Sr3Pt8In (R3m) / r2SCAN / mean Bader atomic volume of strontium: 16.2 Å^3 / mean Bader atomic volume of platinum: 20.6 Å^3 / mean Bader atomic volume of indium: 19.0 Å^3
rhombohedral Ca4Ga2Al (R-3m, rhombohedral) / r2SCAN / mean Bader atomic volume of calcium: 16.9 Å^3 / mean Bader atomic volume of gallium: 47.3 Å^3 / mean Bader atomic volume of aluminum: 32.3 Å^3
monoclinic CaNi3As2 (C2/m, monoclinic) / r2SCAN / mean Bader atomic volume of calcium: 13.4 Å^3 / mean Bader atomic volume of nickel: 12.5 Å^3 / mean Bader atomic volume of arsenic: 20.7 Å^3
Zr4MnNiAs2 (Pm) / r2SCAN / mean Bader atomic volume of zirconium: 15.6 Å^3 / mean Bader atomic volume of manganese: 19.2 Å^3 / mean Bader atomic volume of nickel: 18.5 Å^3 / mean Bader atomic volume of arsenic: 22.7 Å^3